amorphous SiO2 with 4.1 OH per nm², reaction [C2H3O2]* + MoO2Cl2 → Cl* + [C2H3O2]MoO2Cl at a full inhibitor layer of acetic acid (bound by AcOH + OH* → C2H3O2* + H2O; 3.4 per nm²), less one molecule per cell,, 1.45 nm² cell; r²SCAN+rVV10 (remark: one patch of a glass that a learned potential made; the slab has a lower form); q_B(reacting Si, TS) from Bader charge analysis 3.28 e; q_B(reacting O, TS) from Bader charge analysis -1.31 e; q_B(reacting Mo, TS) from Bader charge analysis 2.56 e; q_B(reacting Cl, TS) from Bader charge analysis -0.72 e